Computed values

formula; space group; functional; formation energy [eV per atom]
MgSi2B2; P-3m1; LDA; -0.02
Ag3HgPO4; P2; HSEsol; -1.04
Fe10Co3Si11; P3; r²SCAN; -0.29
Hf2CoRhSb2; I-42d; r²SCAN; -0.86
ordered Hf0.5Ti0.5B2; P6/mmm; r²SCAN; -1.08
Li2PdH6; Fm-3m; r2SCAN+rVV10; -0.23
AlGe2Si2As; Imm2; r2SCAN+rVV10; -0.16
KBa2Ag3Te6; Immm; r2SCAN+rVV10; -0.95
Sn4Te3Se; Pm; r2SCAN+rVV10; -0.31
NaMo3Re3Te6Se2; R3; r2SCAN+rVV10; -0.41
Cu2In2SnS5; P1; r2SCAN+rVV10; -0.58
WSiP3; P-3m1; r2SCAN+D4; -0.33
Ca2TiGeO6; R3; HSE; -2.75
BaTi4V6O24; R-3; r2SCAN+U; -2.76
AuTiS2; P63/mmc; r²SCAN; -1.06
Tl2LuSc5Te10; C2/m; HSE; -1.30
LuBiSe2; R-3m; r2SCAN+rVV10; -1.26
BeAlBS4; I-4; r²SCAN; -0.95
ordered CdSe0.25S0.75; Pmn21; HSE; -0.77
LiCaLuMg13Se15S; R3m; r²SCAN; -1.56
Cs2RbGaOS2; P21/c; r²SCAN; -1.50
ZrMo2O8; C2/c; HSE; -2.35
Sc3Se4; R-3m; r²SCAN; -1.87
Ba3LaLu2ScO9; I4mm; r²SCAN; -3.47